Compound, Symmetry, Case, Theory, Remark, Result
rs-Al0.67Sc0.33N doped with 8.33 cation% Zn and 8.33 anion% O, -, "stress-free, one quasi-random Al28Sc16Zn4N44O4 cell", HSE06 on r2SCAN+rVV10 geometries, this method missed its lab check, theoretical band gap (counting any defect levels) 2.71 eV
α-cristobalite SiO2(101) with 4.9 Cl per nm², -, "etch step (*O)3SiCl + HF(g) + NH3(g) → (*O)2SiClF + *OH + NH3(g) (HF breaking the Si-O back bond, with NH3 as the proton's relay), 1.63 nm² cell", HSE06-D3(BJ)//r2SCAN+rVV10 with a CCSD(T) cluster correction, r2SCAN+rVV10 missed its lab check on barriers, activation barrier (from the adsorbed state) 0.82 eV; transition-state energy (relative to the separated reactants) 0.01 eV; reverse barrier (from the adsorbed products) 0.32 eV
CH adsorbed on Si-terminated tetragonal WSi2(112) precovered with 4.8 F per nm², -, 1.24 nm² cell, RPBE//rev-vdW-DF2, the same calculation in rev-vdW-DF2 missed its lab check on clean surfaces; the surface itself rearranges, change in adsorption energy from the clean surface (positive if weaker) 0.15 eV
rock-salt ZrN, -, sulfur on the zirconium site (S(Zr)), RPBE, not checked against measurements, relaxation volume 6.7 Å³; slope of the formation energy with tensile biaxial strain in the (001) plane (minimum over orientations) -161 meV/%; slope of the formation energy with tensile biaxial strain in the (001) plane (maximum over orientations) -140 meV/%; slope of the formation energy with tensile strain under uniaxial stress along [100] (minimum over orientations) -75 meV/%; slope of the formation energy with tensile strain under uniaxial stress along [100] (maximum over orientations) -58 meV/%
pristine MgO(100), -, "C atom (bonded to 3 H and C; one of 3 alike) of intact adsorbed GaEt3, coverage 0.71 per nm²", HSE06 ΔSCF on r2SCAN+rVV10 geometries, not checked against measurements, core-level C 1s binding-energy shift (relative to C bonded to 3 H and C in gaseous GaEt3) -1.24 eV
clean monoclinic HfO2(001), -, "ordered monolayer of the thiol C11H25NS (R-SH → RS* + H*, R = 11-aminoundecyl, H* on a surface anion)", r2SCAN+rVV10 on rev-vdW-DF2 geometries, "not checked against measurements; the surface may rebuild to a lower form; a small difference, which magnifies errors", "reaction energy per added molecule (on going from 2.53 to 3.79 per nm², negative if favourable) -3.0 eV"
the gas-phase ligand exchange Mo(N(CH3)2)4 + Al(CH3)3 → Mo(N(CH3)2)3(CH3) + Al(N(CH3)2)(CH3)2, -, -, PW6B95-D3(BJ)//ωB97X-D3(BJ), not checked against measurements; a ground state's spin is unsure, reaction enthalpy at 298 K 4.1 kJ/mol
CH3NC(CH2)N on Al-terminated NiAl(100), -, -, r2SCAN+rVV10//rev-vdW-DF2, the same calculation in rev-vdW-DF2 missed its lab check, "formation energy (against CH4(g), NH3(g) and H2(g)) 1.25 eV"
surface reaction BH3_ads → BH2_ads + H_ads on Ru(0001) with 11.8 × 10¹⁴ cm⁻² of preadsorbed F, -, 1.02 nm² cell, RPBE//rev-vdW-DF2, "the barrier may be too high, as the path starts above the reactants' lowest state", reverse activation barrier from the separately adsorbed products 1.37 eV
CH3 adsorbed on Si-terminated PtSi(011) (axes b < a < c) precovered with 3.8 CH2CHCH2 per nm², -, 1.58 nm² cell, rev-vdW-DF2, -, net Bader charge on the adsorbate -0.64 e; work function change on adsorption 0.09 eV; highest harmonic wavenumber of the adsorbate 3017 cm-1
ZnGaInO4, P2/m, "lithium-lithium pair (Li(Zn)–Li(Zn)), with its cations ordered, net spin 1 μB at charge +1 and 0 μB at charge 0", HSE06, such energies were too low in their lab check, vertical emission energy if radiative (electron capture at charge +1) 1.34 eV; vertical photoionization energy (hole release from charge +1) 1.68 eV
H atom in an interstitial position near the boundary between orthorhombic HfO2(100) and amorphous Al2O3, -, "1.5 Å into the orthorhombic HfO2 from interface 1, bonded to 1 Hf + 1 O at charge +1, bonded to 2 Hf at charge -1", HSE06, "one site in one model; a metastable level; the H stays a proton, with its electrons on the stack's own atoms; this method missed its lab check; includes rebonding", vertical level above valence band of orthorhombic HfO2 (charge 0 to -1) 6.06 eV; relaxation energy after the vertical transition (charge 0 to -1) 3.45 eV; vertical level above valence band of orthorhombic HfO2 (charge -1 to 0) 0.68 eV; relaxation energy after the vertical transition (charge -1 to 0) 1.92 eV; mass-weighted displacement ΔQ between the charge states (0/-1) 10.1 amu^½ Å
HfF4(100), -, "reaction Hf* + 4 F* + 4 NH3(g) → Hf vacancy + Hf(NH2)4(g) + 4 HF(g) at a top Hf atom (originally bonded to 6 F), 1.52 nm² cell", RPBE//r2SCAN+rVV10, r2SCAN+rVV10 missed its lab check on which materials etch, overall reaction energy per atom removed 5.83 eV
CoSi2, Fm-3m, "random vacancies on the Si sublattice, 12.1 per 100 lattice sites, or 18% of the Si sites, begun with parallel moments", PBEsol, "the lattice partly rebuilt itself on relaxing; a cell changed shape, which a film might not allow; not fully relaxed", "root-mean-square displacement of the atoms from their lattice sites 0.59 Å; largest principal strain against the perfect crystal at equal volume (in any cell, uncertain by up to 2 points) 9.5 %"
W_Zn with added H near the a-HfO2/a-InGaZn4O7 interface, -, 0.3 Å into the amorphous HfO2 from interface 1, HISS, one site in one model; one charge is only metastable; the glass itself may hold the carrier; includes a wider rearrangement of the stack; the same calculation in HSE06 missed its lab check, transition level above valence band of amorphous InGaZn4O7 (+3/+2) 3.68 eV
GaAs, -, "gallium-vacancy pair (Ga(As)–V(As)), charge -1, atom: Ga with 4 Ga at 2.34 to 2.42 Å, part of the defect", r2SCAN, -, Bader charge of Ga (ground state) -0.05 e; change in the Bader charge of Ga (from the perfect crystal) -0.72 e
perovskite KTaO3 with 1 Na for K in 8 formula units, -, "stress-free, space group Pm-3m, pseudocubic axes a ≤ b ≤ c, single domain at 0 K and fixed strain", LDA, the same calculation in r2SCAN+rVV10 missed its lab check; the soft mode is very sensitive to the pseudopotentials, permittivity between fields of ±1 MV/cm (along c) 137; polarization induced by 1 MV/cm (along c) 12.04 μC/cm²; energy density stored at 1 MV/cm (along c) 5.01 J/cm³
Al3Ru2, I4/mmm, "niobium on the aluminum site (Nb(Al)), the lowest of the inequivalent sites", optB86b-vdW on r2SCAN geometries, not checked against measurements, solution energy (against bulk Nb and bulk Al) 0.15 eV
"AlH(CH3)2* → AlH(CH3)* + CH3* on the (110) face of RhAl, Al/Rh-terminated, with 11.9 F nm⁻² preadsorbed", -, 1.01 nm² cell, RPBE//rev-vdW-DF2, the layer has a lower arrangement that the search missed; the surface itself rearranges; may include a further rebuilding of the surface; it binds differently on the clean surface; the clean surface's value is doubtful, "energy of the transition state less that on the clean surface, both relative to the gas -0.32 eV"
reaction Ir(CH2CHCHCH2)(Cp)* → Ir(CH2CHCHCH2)* + (Cp)* on Ir(111) precovered with 7.4 O per nm², -, 1.61 nm² cell, r2SCAN+rVV10//rev-vdW-DF2, the same calculation in rev-vdW-DF2 missed its lab check on clean surfaces' barriers; any barrier to entering the layer is left out; DFT didn't follow the whole path, energy of the transition state relative to the gas-phase reactant -0.12 eV
a-Al2O3 with OH coverage of 7.2 nm⁻², -, "C atom (in C16H41N4Ta; bonded to 2 H, N and C; one of 6 alike) of reacted Ta(NtBu)(NEt2)3 (turned into C16H41N4Ta (with H2 from the slab, on O)), coverage 0.45 per nm²", r2SCAN ΔSCF on r2SCAN+rVV10 geometries, "not checked against measurements; one small patch, and a learned potential made the glass; the surface is metastable, as it has a lower form; other products may be lower", "core-level C 1s binding-energy shift (relative to C bonded to 2 H, N and C in gaseous Ta(NtBu)(NEt2)3, a mean over 6 such atoms) -0.01 eV; initial-state part of the C 1s shift (relative to C bonded to 2 H, N and C in gaseous Ta(NtBu)(NEt2)3, a mean over 6 such atoms) 0.65 eV; final-state (screening) part of the C 1s shift (relative to C bonded to 2 H, N and C in gaseous Ta(NtBu)(NEt2)3, a mean over 6 such atoms) -0.66 eV"
amorphous Ga2O3 (a-Ga2O3), -, "O atom (bonded to 3 Ga; 3.68 Å from the defect) at interstitial H (charge -1; as a hydroxyl; nearest metals Ga at 2.5 Å, Ga at 2.6 Å, Ga at 2.9 Å, Ga at 3.2 Å and Ga at 3.2 Å)", r2SCAN, "not checked against measurements; a learned potential made the glass; it may ionize in a larger cell; metals trap two of the electrons; without the cell's charged background, about 0.2 eV higher per unit of positive charge; with the core hole its sign may differ", initial-state O 1s binding-energy shift (relative to its element's mean in the defect-free film) -0.21 eV; initial-state O 1s binding-energy shift (relative to the same atom without the defect) -0.10 eV
amorphous Si3N4 slab bearing 4.3 NH2 and 4.3 NH per square nanometer of surface, -, "band of the symmetric N-H stretch of weakly hydrogen-bonded NH2 bonded to Si (one mode per cell) at the reacting site before the step N-H* + SiMe3(NMe2) → N-SiMe3* + HNMe2, 1.2 nm² cell", r2SCAN+rVV10, "such values missed their lab check in r2SCAN+rVV10; one small patch, and a learned potential made the glass; rough for a hydrogen-bonded group", anharmonic wavenumber (Morse estimate) 3282 cm-1
hydrogenated amorphous silicon carbide (SiC:H) with 42% H (modelled as Si40C44H60), -, "reaction Si-C + CH3OH → Si-OCH3 + H-C of one molecule with one Si-C bond, at one 1.88 Å bond picked for a low transition state, with the attacked Si bonded to 4 C, and the leaving C to 4 Si at angles of 85°, 119° and 137° to the bond", r2SCAN+rVV10, the glass is a bond-switching model; the attacked bond doesn't fully break, theoretical gap of the cell at Γ (at the transition state) 3.08 eV; theoretical gap of the cell at Γ (in the product) 3.07 eV
Cl atom replacing Si at the coincident-lattice interface between tetragonal MoSi2(110) and the O-terminated (0001) face of α-quartz SiO2, -, "one solute atom per 1.59 nm², matched at 9:7 surface cells, rotated by 19°, SiO2 strained by 4.4% and 4%", PBEsol, "not checked against measurements; an idealized interface, with no sites tried inside the SiO2; the partner has distorted; the solute relaxes over 1 Å off that site", segregation energy from a substitutional site in bulk MoSi2 (negative if bound) (most stable site) -3.49 eV
zircon (ZrSiO4), -, "lanthanum-hydrogen pair (La(Zr)–H(i)), charge +2, spin 1, about C1 symmetry, nucleus: Zr with 8 O at 2.05 to 2.31 Å, 8.31 Å from the atom with the most spin", r2SCAN on HSE06 geometries, the defect's images may have set the spin's place; the isotropic part lacks core polarization; in a test radical the isotropic part was over 25% off the all-electron value, axial ⁹¹Zr hyperfine coupling b (A∥ = a + 2b) -0.18 MHz
gaseous RuO(CH3N(CH3)NH)F3, -, -, ωB97M-V//ωB97X-D3(BJ), spin-contaminated, energy of the triplet relative to the singlet 16.8 kJ/mol
TaN(001)/amorphous HfO2/TaN(001) with an excess of 4.8 O atoms nm⁻², -, Ta atom (bonded to 6 N at 1.85 to 2.66 Å; bonded to the added N; 0.3 Å outside the electrode's outer plane) at N on O's site (2.1 Å into the amorphous HfO2 from the electrode's outer plane) in a stack, LAK ΔSCF on r2SCAN geometries, "atoms' shifts narrowly missed their lab check; one small model of the interface; the stack has a lower, rebuilt form; includes a wider rearrangement of the stack", "difference of the Ta 4f binding energy from that of gaseous TaF5 (the solid's counted from the Fermi level, and the gas's from the vacuum level) -11.34 eV; core-level Ta 4f binding-energy shift (relative to the mean line inside the electrode without the defect) 0.44 eV"
the first intermediate in the aqueous cleavage of the Si-N bond of SiF3-N(SiH3)2 (a cluster model of silicon nitride) by HF2⁻, -, "2 further explicit waters, etchant at 1 mol/L, associative path; at this point: adduct", ωB97M-V/SMD//B3LYP-D4, -, Si-N Wiberg bond order (bond to the leaving group) 0.74; intrinsic atomic orbital charge on the central Si 1.99 e; intrinsic atomic orbital charge on the leaving N -1.33 e
diffusive transport of silver along the Σ3[1-10](112) symmetric tilt GB in rhodium (fcc), -, -, RPBE, the same calculation in r2SCAN missed its lab check, segregation energy from its most stable site in bulk Rh (negative if bound) -0.35 eV
HfSi2, Cmcm, "freestanding NW (wire axis ∥ [001], D = 1.54 nm), 42 atoms per repeat, as Hf14Si28", PBEsol on rescaled r2SCAN geometries, this method missed its lab check on elements' work functions; partly reconstructed from the ideal cut, work function 4.18 eV
amorphous oxide of In and Zn in the atomic ratio 1:3, -, "In atom (bonded to 5 O; 2.71 Å from the defect) at interstitial H (charge +1; as a hydroxyl; nearest metals Zn at 2.3 Å, In at 2.5 Å, In at 2.5 Å, In at 2.7 Å and In at 2.8 Å)", LAK on r2SCAN geometries, "such values missed their lab check, which had only other elements; a learned potential made the glass", quadrupole coupling C_Q of ¹¹⁵In -189 MHz